Computed values

## ZnO (P63mc) with Sb on 2.08% of the Zn sites (8.8×10²⁰ cm⁻³), periodic array of neutral dopants, at the undoped r2SCAN lattice, site symmetry 3m, no spin-orbit coupling
LAK on r2SCAN geometries results
remark: the same calculation in HSE06 missed its lab check; another form is close in energy, and other methods may prefer it
rise of the absorption edge (undoped host with as many electrons in rigid bands): 1.140 eV
optical effective mass (undoped host with as many electrons in rigid bands): 0.438 m_e
unscreened plasma energy (undoped host with as many electrons in rigid bands): 1.67 eV

## monoclinic ZrO2, N_O defect, in its lowest form at each charge
hybrid DFT (HSE06) results
remark: the supercell may bias an open shell's anisotropy; not checked against measurements
lowest principal value of the elastic dipole (positive if it expands the crystal) (charge +4, Fermi level at the valence band top): 2.5 eV
middle principal value of the elastic dipole (positive if it expands the crystal) (charge +4, Fermi level at the valence band top): 10.8 eV
highest principal value of the elastic dipole (positive if it expands the crystal) (charge +4, Fermi level at the valence band top): 19.6 eV

## individual P atom on the (111) surface of Cu
r2SCAN+rVV10 results
remark: this method missed its lab check on barriers
hopping diffusion barrier in the easiest direction: 0.074 eV

## SiO2 on Si(001) (model 2), Si dangling bond (backed by three Si, a model of the Pb1 centre) near the interface, 1.1 Å into the Si from interface 2, total charge 0, reaction: Si-H → H in one of that atom's back bonds
r2SCAN + harmonic transition-state theory results
remark: one path at one site in one model; the bonds that change differ from those named; an end point may not be fully relaxed; more than one step, with one saddle converged; the path dips below its end; only H's modes are counted; no tunnelling; the same calculation in HSE06 missed its lab check
kinetic isotope effect on the reverse rate, hydrogen over deuterium (at 125 °C): 1.6
kinetic isotope effect on the reverse rate, hydrogen over deuterium (at 400 °C): 1.5

## electron-impact fragmentation of TiF3 gas into the cation TiF2⁺ and the atomic anion F⁻
r2SCAN-D4//ωB97X-D3(BJ) results
remark: not checked against measurements
thermochemical threshold energy at 0 K: 11.04 eV

## low-density non-crystalline InGaZnO4 (mass density 5.53 g/cm³), O atom (bonded to 2 In and 1 Zn at 1.93 to 2.05 Å), defect-free, quenched sample 7
HSE06 on r2SCAN geometries results
remark: such values missed their lab check; a learned potential made the glass
quadrupole coupling C_Q of ¹⁷O: 5.95 MHz

## c-In2O3, Si_In–O_i complex, charge 0, spin 1/2, on the In site with 6 O at a mean 2.19 Å, about C1 symmetry, nucleus: O with 1 Si at 1.62 Å and 1 In at 2.47 Å, part of the defect, 2.09 Å from the atom with the most spin
r2SCAN on HSE06 geometries results
remark: this charge is never the stable one; in a test radical the isotropic part was over 25% off the all-electron value
isotropic ¹⁷O hyperfine coupling a: -140 MHz
axial ¹⁷O hyperfine coupling b (A∥ = a + 2b): -48.3 MHz

## an O vacancy near the interface of HfO2/SiO2 on Si(110), 3.5 Å into the amorphous HfO2 from interface 2, the first interface of SiO2 with HfO2, at a site bonded to 3 Hf, Fermi level at the VBM of Si, against O2 molecules
DFT (r2SCAN) results
remark: one site in one model; the defect moves or rebonds away from this site; a lower structure may be missing; not checked against measurements
formation energy (charge +2): 3.88 eV

## adsorbed CH3C(CH2)CH2 on Si-terminated tetragonal MoSi2(112)
rev-vdW-DF2 results
shortest bond from adsorbate C to surface Si: 1.95 Å
longest C-C bond length within the adsorbate: 1.55 Å

## gas-phase dissociation GaH(NMe2)2⁺ → GaH(NMe2)⁺ + NMe2
ωB97M-V//ωB97X-D3(BJ) results
remark: not checked against measurements
dissociation energy at 0 K: 2.25 eV

## Pt(111) with 0.9 Cl per nm² on its terrace, etch step *PtCl3 + *Cl → PtCl4(g) (the Pt is an adatom, and takes Cl from the terrace), 1.07 nm² cell
rev-vdW-DF2//r2SCAN+rVV10 results
remark: not checked against measurements; its electronic state is in doubt
reaction energy (to the adsorbed products, before desorption): 0.03 eV
reaction energy (to the adsorbed product in its lowest form found): -0.04 eV

## cubic ZrC (No. 225), copper impurity atoms dissolved, rich limits set by the pure elements or spontaneous vacancies, ignoring other compounds
RPBE on r2SCAN geometries results
remark: the same calculation in r2SCAN missed its lab check; this route is in doubt
equilibrium activation energy of diffusion by Zr vacancies, from its most stable site (Zr-rich): 10.96 eV
equilibrium activation energy of diffusion by Zr vacancies, from its most stable site (C-rich): 8.33 eV

## deprotonation of [Ge(C2H4NO2)(OH)3(H2O)] to [Ge(C2H4NO2)(OH)4]⁻ and H⁺ in aqueous solution, ligand, in any protonation state: glycinate
LC-ωPBE-D3(BJ)/SMD//B3LYP-D4 with no outer waters and a literature proton hydration energy results
remark: the same calculation in ωB97M-V/SMD missed its lab check; the method's mean absolute error on like measurements is 4.1 log units
pKa at 25 °C: 6.6

## F on O's site in amorphous In-Ga-Zn oxide (In:Ga:Zn = 5:1:3), charge -1, as a fluoride ion, with two electrons trapped near it, with F bonded to Zn at 1.96 Å, In at 2.15 Å
DFT (r2SCAN) results
remark: a learned potential made the glass; in a larger cell the conduction band may take its electrons
highest harmonic wavenumber of the defect's atoms, with the host held: 425 cm-1
Bader charge of that F: -0.81 e

## substitutional O on the Se sublattice next to an adjacent V_Se in the same Se sublayer of unsupported monolayer 2H-WSe2
hybrid DFT (HSE06) results
remark: such sites, shapes and spins missed their lab check
net spin moment (charge 0): 0.0 μB
distance from the O atom to its nearest neighbour, W (charge 0): 2.03 Å
Bader charge of the O atom (charge 0): -1.17 e
net spin moment (charge -1): 1 μB
distance from the O atom to its nearest neighbour, W (charge -1): 2.03 Å
Bader charge of the O atom (charge -1): -1.17 e

## CH3N(C)CH* → CH3NCH* + C* on Rh(111)
rev-vdW-DF2 results
remark: this method missed its lab check
activation barrier from the adsorbed reactant: 0.75 eV